Calculated properties

- Pt5 Rh1 in C2/m, [100] axis strained by +3.6%, remaining dimensions unchanged: HSEsol calculated band gap 0.00 eV
- Co1 Mn1 Ni10 in C2/m: PBEsol formation energy -0.03 eV per atom
- ErPdSb in F-43m: PBEsol volume 23.0 Å³ per atom
- Hf2S in P-3m1: r2SCAN+SOC density of states within about 0.2 eV of the Fermi level 0.247 states/eV per atom, mean Fermi velocity 4.981 10⁵ m/s